| crystal | symmetry | case | functional | vacuum work function [eV] |
|---|---|---|---|---|
| (101̄1)-oriented CaNiAs surface | P6̄m2 | terminated by As over Ca | r2SCAN | 4.02 |
| (101̄0)-oriented Zr₄Al₃C₆ surface | P6₃/mmc | terminated by a half-occupied layer of Zr₄C₂ over Zr₂Al₃C₅ | r2SCAN | 3.72 |
| (0001)-oriented Y₂Ru₃Ir surface | P6₃/mmc | terminated by a half-occupied layer of Ir over Y | r2SCAN | 2.77 |
| Sr10Al4Si6O | Immm | (001) surface, ending in 2 Sr over Sr | r2SCAN | 2.41 |
| (101̄0)-oriented YSc₆Zr surface | P6̄m2 | terminated by 2 Sc over YSc | r2SCAN | 3.56 |
| SrTiVO5 | C2/c | (100) surface, ending in O over O and SrTiVO | r2SCAN | 3.89 |
| (101̄1)-oriented GdFe₄B surface | P6/mmm | terminated by a half-occupied layer of Gd over Fe | r2SCAN | 3.53 |
| BaPt3 | R-3m | (10-11) surface, ending in Pt over Pt and Ba | r2SCAN | 4.30 |
| (310)-oriented Eu₃Ag₂ surface | P4/mbm | terminated by Ag over 2 Eu | r2SCAN | 2.79 |
| (001)-oriented La₃Mg₄Zn₄ surface | Immm | terminated by 2 Mg over Zn | r2SCAN | 3.18 |
| SnBi3 | R-3m | (11-20) surface, ending in 2 Bi over SnBi | r2SCAN+rVV10 | 4.19 |
| (001)-oriented Nb₄CoP surface | P4/mcc | terminated by 4 Nb over CoP | r2SCAN | 4.25 |